Crystal, Space group, Functional, Remark, Total magnetic moment per atom [μ_B/atom]
Ag2MnTeO6, P6_322, r2SCAN+U+rVV10, -, 0.0
Y3MgN3, P4/mmm, r2SCAN, -, 0.0
GeS2 (germanium(IV) sulfide), Ibam, r2SCAN, -, 0.0
TiNb2S6, P-3m1, vdW-DF-cx, -, 0.0
Cd3Sn2TeI4Br4, P-3m1, r2SCAN+rVV10, -, 0.0
YFe3Co2, P6/mmm, r2SCAN, -, 1.8
Ag25Bi3O18, P-3, r2SCAN, -, 0.0
Pd2Pt4Te11, P-3m1, r2SCAN+rVV10, -, 0.0
Mg2Sn3O8, P-1, r2SCAN, -, 0.0
MnZn5In11AlSn6Sb24, P1, r2SCAN, -, 0.0
BiCu15MgZn8Ge7S32, P-4, r2SCAN, -, 0.0
YCu3S3, R-3, r2SCAN, -, 0.0
PrC16Br2, Pmma, r2SCAN+rVV10, 4f moments left out, 0.0
PtSbAs, Pbca, r2SCAN+rVV10, -, 0.0
Hf2Ta4Rh5Ir2Sb7, P1, r2SCAN, -, 0.0
SiSe2, Ibam, r2SCAN, -, 0.0
BeAl2C2, I-4, r2SCAN, -, 0.0
ZnNi2O3(O2), C2/m, r2SCAN, the magnetic order is undecided, 0.2
LiFePt2, P4/mmm, r2SCAN, -, 1.0
HgIn15O24, P1, r2SCAN, the magnetic order is undecided, 0.0
HfPt2, Fm-3m, r2SCAN, -, 0.0
MoCr3C2N2, Fmm2, r2SCAN, the magnetic order is undecided, 0.0
Mg16O15, Pmmm, r2SCAN, -, 0.0
LaPd2, Fd-3m, r2SCAN, -, 0.0
MgHgGeTe4, I-4, r2SCAN+rVV10, -, 0.0
Ti2VW, Fm-3m, r2SCAN+rVV10, -, 0.7
Co3SiN4, Pmn21, r2SCAN, -, 0.0
NiHfW3O12, Pna21, HSE06, -, 0.0
Sc3ZnC, Pm-3m, r2SCAN, -, 0.2
LiNd3CuTi(SO4)4(TeO3)4, P1, r2SCAN+U, 4f moments left out; the magnetic order is undecided, 0.0
Li2RhAs, F-43m, r2SCAN+rVV10, -, 0.0
Zn15Hf16RuO48, R3, HSE06, -, 0.0